| compound | case | theory | remark | result |
|---|---|---|---|---|
| rock salt ZnO with Ga on 8.33% of the cation sites and compensating vacancies on 4.17% of the cation sites | stress-free, one quasi-random Zn42Ga4O48 cell | GGA-PBEsol | - | a 4.256 Å |
| clean (111) surface of rhodium | band of the antisymmetric Mo-O stretch of O bonded to Mo and Rh (one mode per cell) at the reacting site before the step MoO2Cl* → MoO2* + Cl* (earlier: MoO2Cl2 dissociates at its bond to Cl), 1.0 nm² supercell | rev-vdW-DF2 | not checked against measurements | integrated IR absorption intensity per cell, polarised along the surface normal 0.0 km/mol |